Calculations on LaYO3 [R-3] with DFT (r2SCAN) yield a crystal density of 5.71 g/cm^3, a formation energy with respect to competing phases of 58 meV/atom and an energy of cohesion of 7.03 eV per atom. With r2SCAN+rVV10, we obtain for Fe2OBr4 [C2/m] a maximum on-site magnetic moment of 3.30 Bohr magnetons, a magnetisation μ<sub>0M</sub> of 0.00 T and a ferromagnetic stabilization energy relative to the lowest competing magnetic order of -322 meV per magnetic atom. With DFT-PBE, we obtain for UMn<sub>2</sub>B<sub>2</sub> [I4/mmm, tetragonal] an E<sub>f</sub> of -0.28 eV per atom. Calculations on SiP<sub>2</sub> [P-3m1, trigonal] with r2SCAN+rVV10 yield a magnetic moment of 0.00 μB/atom. With hybrid DFT (HSE06), we obtain for LiZnHB<sub>2</sub>O<sub>5</sub> [P1, triclinic] a magnetic moment of 0.00 μB/atom. Calculations on NiFeO(PO<sub>4</sub>) [C2/c, monoclinic] (element: Ni) with r2SCAN+U+V (U and V by linear response) yield a maximum atomic moment m<sub>max</sub> within r²SCAN+U+V of 4.03 Bohr magnetons. Calculations on La2MnPdO6 [P21/c] with DFT (r2SCAN) yield a calculated band gap of 0.96 eV. Calculations on MgNi<sub>2</sub>Sn<sub>4</sub> [I4/mcm, tetragonal] with r2SCAN+rVV10 yield a cell volume per atom of 20.8 Å^3/atom. Calculations on Sr2SiSe4 [P21/m] with DFT (r2SCAN) yield a magnetic moment of 0.00 μB/atom. With DFT (r2SCAN), we obtain for Na<sub>2</sub>BeB<sub>2</sub>O<sub>5</sub> [C2/c, monoclinic] an E<sub>f</sub> of -2.56 eV per atom. Calculations on K2ZnO2 [Ibam] with an optimally tuned hybrid (PBE-based, with a spin-orbit correction) yield a min. direct gap minus E<sub>g</sub> (optimally tuned hybrid DFT) of 0.00 eV. Calculations on LiScZrO<sub>4</sub> [Pmc2<sub>1</sub>, orthorhombic] with DFT (r2SCAN) yield a cell volume per atom of 11.9 Å^3/atom. With DFT (r2SCAN), we obtain for YMgSn [P6<sub>3</sub>/mmc, hexagonal] a cell volume per atom of 25.0 Å^3/atom. Calculations on ordered ZrI<sub>0.5</sub>Br<sub>1.5</sub> [Pm, monoclinic] with hybrid DFT (HSE06) yield a calculated band gap of 0.64 eV. With r2SCAN+rVV10, we obtain for H<sub>2</sub>BAsO<sub>5</sub> [P1, triclinic] an E<sub>f</sub> of -1.55 eV per atom. With r2SCAN+rVV10, we obtain for La2Pt2Pb [P4/mbm] a crystal density of 11.69 g/cm^3, a formation energy with respect to competing phases of -34 meV/atom, an energy of cohesion of 5.89 eV per atom and a DOS(E<sub>F</sub>) of 0.46 per eV per atom.